Computed values

According to DFT (PBEsol), the band of the symmetric N-H stretch of NH2 bonded to Hf (one mode per cell) at the reacting site after the step O-HfI3* + NH3 → O-HfI2(NH2)* + HI (earlier: HfI4 binds at O-H and loses I as HI) on alpha-cristobalite SiO2 (101) surface carrying 4.9 × 10¹⁴ single silanols/cm² (1.6 nm² cell) (remark: another conformer than in r2SCAN+rVV10; the product may have lower forms) has an average length of the stretching bonds of 1.025 Å. At the PBEsol on HSE06 geometries level, a substitutional chromium impurity at the titanium site (CrTi) in rutile titanium dioxide (charge 0, spin 1, about C2 symmetry, nucleus: Ti with 6 O at 1.85 to 2.09 Å, 3.55 Å from the atom with the most spin, mean of 2 alike) (remark: hardly checked against measurements for such a metal) shows an A_iso(⁴⁷Ti) of -0.83 MHz and a dipolar hyperfine constant T for ⁴⁷Ti (A∥ = a_iso + 2T) of -0.31 MHz. According to harmonic transition-state theory on rev-vdW-DF2, the reaction Rh(EtCp)(chd)* → Rh(EtCp)* + chd* on Rh(111) precovered with 5.7 NH per nm² (1.57 nm² cell, chd: 1,3-cyclohexadiene) (remark: this method missed its lab check on clean surfaces' barriers; the path may rise further; a lower path may have been missed; only an estimate, as no saddle converged; may be too fast, as any rise to the separated fragments isn't counted) has a log10 of the rate constant of the forward reaction in s⁻¹ at 200 °C of -4.1, a log10 of the rate constant of the forward reaction in s⁻¹ at 300 °C of -1.1, a log10 of the rate constant of the forward reaction in s⁻¹ at 400 °C of 1.0 and a log10 of the reactive sticking probability at 300 °C, assuming no blocking by the layer of -10.8. According to HISS, an aluminum-site vacancy next to a substitutional magnesium impurity at the aluminum site (VAl–MgAl) in wurtzite aluminum nitride (net spin 2 μB at charge +2 and 1 μB at charge +1, in a metastable form at charge +1) (remark: the same atoms are lower as another defect; one charge is never the lowest (negative U); such values missed their lab check) has a vertical emission energy for radiative electron capture at charge state +2 of 4.37 eV and a vertical absorption energy for exciting a valence band electron to the defect at charge +2 of 2.25 eV. At the ωB97M-V/SMD//B3LYP-D4 level, HF2⁻-induced cleavage of the Si-C bond of SiF3-CF3 in water (cluster model of an as-deposited or plasma-treated low-k film) (3 further explicit waters, etchant at 1 mol/L, associative path) (remark: this method missed its lab check; the change with temperature is unreliable) shows a Gibbs energy of activation at 80 °C taken as the largest increase from the reactants or any preceding minimum of 106.2 kJ/mol and a log10 of the reaction rate per bond in 1/s from the Eyring equation at 80 °C with 1 M etchant of -2.8. According to HSE06 hybrid DFT, a substitutional zirconium impurity at the zinc site (ZrZn) in MgZnSe2 [P-4m2, tetragonal] (an ordered alloy) has a zero-phonon line energy E_ZPL for capture of a hole by the defect with charge +1 of 1.55 eV, a Franck–Condon relaxation energy on hole trapping by the +1 charge state of 0.39 eV, a mean energy of the phonons coupled to hole capture by a centre of charge +1 of 29 meV, a Huang–Rhys factor (lower bound) for hole capture in the +1 charge state of 13.4, a classical barrier height Eb for nonradiative h⁺ capture at q = +1 of 0.87 eV and a PL peak position for radiative hole capture by the +1 charge state of 1.16 eV. At the r2SCAN on HSE06 geometries level, antisite silicon on the carbon sublattice next to a substitutional arsenic impurity at the silicon site (SiC–AsSi) in 4H-silicon carbide (4H polytype, charge 0, spin 1/2, on the hexagonal site of C and the quasi-cubic site of Si, about Cs symmetry, nucleus: Si with 4 C at 1.86 to 1.89 Å, 2.81 Å from the atom with the most spin, mean of 2 alike) (remark: this charge is never the stable one; the isotropic part lacks core polarization) shows a ²⁹Si a_iso of -16.0 MHz and an anisotropic HF interaction constant b for ²⁹Si (defined by A∥ = a + 2b) of -0.47 MHz. According to r2SCAN meta-GGA, an O atom (bonded to 1 In and 2 Ga at 1.84 to 2.19 Å) in amorphous In-Ga-Zn oxide (In:Ga:Zn = 2:3:1) (defect-free, quenched sample 6) (remark: such values missed their lab check; a learned potential made the glass) has a ¹⁷O quadrupolar coupling constant C_Q of 4.97 MHz and an asymmetry parameter η of the electric field gradient tensor of 0.10. According to TASK, a Si vacancy near the interface of nitrided SiO2 on the polar faces of 4H-SiC (1.3 Å into the 4H-SiC from interface 2, the C face, (000-1), of 4H-SiC against nitrided SiO2, at a site bonded to 2 C + 2 N) (remark: one site in one model; a metastable level in HSE06; the defect moves or rebonds away from this site; includes a wider rearrangement of the stack; not converged with the cell's size; the same calculation in HSE06 missed its lab check) has a defect level (+2/+1) above EV of 4H-SiC of 1.38 eV and a defect level (+1/0) above EV of 4H-SiC of 0.98 eV. At the HSE06 hybrid DFT level, a substitutional osmium impurity at the aluminum site (OsAl) in corundum (alumina) (charge 0, spin 1/2, about C3 symmetry, nucleus: O with 4 Al at 1.84 to 1.99 Å, 4.39 Å from the atom with the most spin, mean of 3 alike) shows an isotropic hyperfine parameter a for ¹⁷O of -1.43 MHz, a ¹⁷O anisotropic HFCC A_aniso (A∥ = A_iso + 2A_aniso) of -0.35 MHz, a nuclear quadrupole coupling constant of ¹⁷O of 2.22 MHz, a ηQ of 0.29, a Voronoi spin population of the atom of 0.001 electrons and a Np↑ − Np↓ in the atom's PAW sphere of 0.001 electrons. At the HSE06 + transition-state theory with r2SCAN prefactors level, an O vacancy with two H inside, in amorphous InZnO (cation ratio In:Zn = 1:2) (mean over sites) (remark: a learned potential made the glass; not checked against measurements) shows a lg(k/s⁻¹) for the lowest-barrier H jump from metal to metal at 100 °C in charge state 0 of 4.3, a lg(k/s⁻¹) for the lowest-barrier H jump from metal to metal at 250 °C in charge state 0 of 6.9 and a lg(k/s⁻¹) for the lowest-barrier H jump from metal to metal at 400 °C in charge state 0 of 8.3. According to r2SCAN-D4//ωB97X-D3(BJ), the gas-phase ligand-exchange reaction Mo(CH2CHCH2)4 + BH3 → MoH(CH2CHCH2)3 + BH2CH2CHCH2 (remark: not checked against measurements) has a 298 K enthalpy of the transition structure for elementary step 1 of 2 on the singlet PES relative to infinitely separated reactants of 37.2 kJ/mol.